Calculated properties

compound, space group, case, method, remark, result
(110) surface of silicon with every outermost atom terminated by a single hydrogen atom, -, "etch step H2O2(g) → H2O (near the surface, with no covalent bond to it) + O (on the site's own Si and its neighbour Si), with the surface's Si-Si (the named bond) parted (the first reaction of H2O2 near the Si-Si chain bond of (*Si)(*SiH)Si(OH)2; once the site has reacted with 1 H2O), A_cell = 1.25 nm²", transition-state theory on RPBE//r2SCAN+rVV10, r2SCAN+rVV10 missed its lab check on barriers; another bond may react more easily, "log10 of the rate of crossing the barrier in s⁻¹ (from the gas at 1 Torr, per free site, 25 °C) -9.2; log10 of the rate of crossing the barrier in s⁻¹ (from the gas at 1 Torr, per free site, 250 °C) -4.6; log10 of the rate of crossing the barrier in s⁻¹ (from the gas at 1 Torr, per free site, 600 °C) -1.9; log10 of the rate constant of crossing the barrier in s⁻¹ (from the adsorbed state, 25 °C) -0.1"
sublimation 1/2 Mg2(hmds)2(C4H9)2(s) → MgC10H27NSi2(g) (C4H9 has SMILES [CH2-]CCC), -, "crystalline molecular solid, C2/c symmetry, primitive-cell Z = 2", rev-vdW-DF2, this method missed its lab check on differences between like compounds; this functional's sublimation energies depend on the pseudopotentials, static sublimation energy (no vibrations) 173.6 kJ/mol; sublimation enthalpy at 298 K (estimated as the static energy minus 2RT) 168.6 kJ/mol
Si-N cleavage reaction in the SiN_x wet etch by aqueous HF (model cluster Si(OH)3-NH2), -, "associative pathway, 4 additional explicit waters, etchant concentration 1 mol/L", ωB97M-V/SMD//B3LYP-D4, this method missed its lab check; the change with temperature is unreliable; ωB97M-V's Si-N barriers are far below those from measured etch rates, "Gibbs energy barrier at 80 °C (largest rise from the reactants or any minimum reached first) 20.6 kJ/mol; log10 of the Eyring rate per bond in s⁻¹ (80 °C, 1 mol/L of etchant) 9.8"
TS1 for hydrolysis of the Si-Si bond of the Si cluster model SiF3-SiH2OH in water, -, "3 further explicit waters, in pure water, associative path; at this point: Si-O forms and H transfer", B3LYP-D4/C-PCM, -, Si-Si distance (bond to the leaving group) 2.355 Å; magnitude of the imaginary frequency 152 cm-1; Si-O distance (forming bond) 1.861 Å; angle between the forming bond and the bond to the leaving group 91 degrees
Al3InP4, No. 215, "F_{i}, chemically ordered alloy, elemental reservoirs (Δμ_i = 0 for all species)", HSE, a lower state may be missing; not checked against measurements, formation energy with Fermi level in mid gap -2.51 eV; most stable charge with Fermi level in mid gap -1 e; formation energy with Fermi level at valence band top (charge +1) -2.44 eV; formation energy with Fermi level at valence band top (charge -1) -1.31 eV
bare Ru(0001) surface, -, "band of the skeletal bend at Si bonded to three C and three Ru (mixed with the symmetric Ru-Si stretch of Si bonded to three C and three Ru; Ru-C stretch of CH3 bonded to Ru and Si; one mode per cell) at the reacting site before the step SiMe3* → SiMe2* + Me* (earlier: SiMe3(NMe2) dissociates at its bond to NMe2), 1.0 nm² per periodic cell", GGA-PBEsol, not checked against measurements, "infrared intensity (per cell, field normal to the surface) 3.2 km/mol"
gaseous PO(OMe), -, name: methoxooxophosphorus, G0W0@ωB97X-D3(BJ)//ωB97X-D3(BJ), not checked against measurements, "binding energy of occupied level 9 (counted from the highest, with levels of like energy grouped) 23.8 eV; binding energy of occupied level 10 (counted from the highest, with levels of like energy grouped) 30.6 eV; binding energy of occupied level 11 (counted from the highest, with levels of like energy grouped) 32.9 eV"
"two-layer HfSSe on ZrS2 heterostructure in the AbC AcB stacking, with Se-Hf-S sequence from the bottom in the top layer", -, "sites labeled bottom to top, uppercase for anions and lowercase for cations, strained to the same lattice parameter", optB86b-vdW, not checked against measurements, electrostatic potential step (vacuum above minus below) 97.5 mV; interlayer shear mode of rigid layers 15.4 cm-1; interlayer breathing mode of rigid layers 34.9 cm-1
"Au/Ta(110), single adatom at a close-packed step", -, -, GGA-PBEsol, the same calculation in r2SCAN+rVV10 missed its lab check on metal adatoms, "adsorption energy at the step's foot, from the free atom (negative if bound) -4.909 eV"
amorphous In-Ga-Zn-O (In:Ga:Zn = 5:1:6), -, "Zn atom (bonded to 5 O at 1.98 to 2.47 Å), defect-free, melt-quenched sample 6", r2SCAN with semicore states, such values missed their lab check; a learned potential made the glass, quadrupole coupling C_Q of ⁶⁷Zn -23.5 MHz
α-Al2O3, -, "(Hf_{Al} + H_{i}) complex, charge +1, spin 1/2, about C1 symmetry, nucleus: O with 3 Al at 1.85 to 2.00 Å and 1 Hf at 1.99 Å, 2.33 Å from the atom with the most spin", r2SCAN on HSE06 geometries, this charge is never the stable one; in a test radical the isotropic part was over 25% off the all-electron value, isotropic ¹⁷O hyperfine coupling a -5.14 MHz; axial ¹⁷O hyperfine coupling b (A∥ = a + 2b) -4.24 MHz
reaction Ta(CH3)3Cl2* + H* → Ta(CH3)3Cl* + HCl* on Si-terminated TaSi2(10-12) precovered with 13.8 H per nm², -, slab cell with a surface area of 1.53 nm², harmonic transition-state theory on optB88-vdW//rev-vdW-DF2, "the same calculation in rev-vdW-DF2 missed its lab check on clean surfaces' barriers; the surface itself rearranges; the layer rearranges into a higher form than its reference, and a lower one may exist; may be too fast, as any rise to the separated fragments isn't counted", "log10 of the forward rate constant in s⁻¹ (200 °C, per site at unit coverages) -8.9; log10 of the forward rate constant in s⁻¹ (300 °C, per site at unit coverages) -5.0; log10 of the forward rate constant in s⁻¹ (400 °C, per site at unit coverages) -2.3"